DFT results

1. the reaction AlBrI2* → AlBrI* + I* on Al-terminated Al3Ta(110): rev-vdW-DF2 Al-I distance in the transition state (breaking bond) 4.72 Å, magnitude of the transition state's imaginary frequency (rigid slab) 18 cm-1, net Bader charge on the adsorbate in the transition state -1.10 e, zero-point correction to the forward barrier 0.00 eV
2. AlFI3(ads) → AlFI2(ads) + I(ads) on RhAl(110) with mixed Al/Rh termination: rev-vdW-DF2 (remark: the barrier may be too low, as DFT didn't follow the whole path) Al-I distance in the transition state (breaking bond) 3.99 Å, magnitude of the transition state's imaginary frequency (rigid slab) 7 cm-1, net Bader charge on the adsorbate in the transition state -0.38 e, zero-point correction to the forward barrier -0.01 eV
3. the reaction Al(C2H5)3I* → Al(C2H5)3* + I* on Al/Sc-terminated Al3Sc(111): rev-vdW-DF2 Al-I distance in the transition state (breaking bond) 3.54 Å, magnitude of the transition state's imaginary frequency (rigid slab) 21 cm-1, net Bader charge on the adsorbate in the transition state -0.83 e, zero-point correction to the forward barrier 0.00 eV
4. AlFI(ads) → AlF(ads) + I(ads) on IrAl(110) with mixed Al/Ir termination: rev-vdW-DF2 (remark: DFT didn't follow the whole path) Al-I distance in the transition state (breaking bond) 2.88 Å, magnitude of the transition state's imaginary frequency (rigid slab) 23 cm-1, net Bader charge on the adsorbate in the transition state 0.78 e, zero-point correction to the forward barrier 0.00 eV
5. reaction AlClI(a) → AlCl(a) + I(a) on Al-terminated γ-TiAl(110): rev-vdW-DF2 Al-I distance in the transition state (breaking bond) 3.15 Å, magnitude of the transition state's imaginary frequency (rigid slab) 36 cm-1, net Bader charge on the adsorbate in the transition state -0.86 e, zero-point correction to the forward barrier -0.01 eV
6. the reaction Al(CH3CH(CH2)CH3)2I* → Al(CH3CH(CH2)CH3)2* + I* on Al-terminated θ-CuAl2(001): rev-vdW-DF2 Al-I distance in the transition state (breaking bond) 3.48 Å, magnitude of the transition state's imaginary frequency (rigid slab) 25 cm-1, net Bader charge on the adsorbate in the transition state -0.63 e, zero-point correction to the forward barrier -0.01 eV